First-principles data

Within r2SCAN meta-GGA, filled skutterudite BaRu₄Sb₁₂ is found to have an averaged Ba self-IFC of 62 N/m, an averaged Ru self-IFC of 197 N/m and an averaged Sb self-IFC of 133 N/m.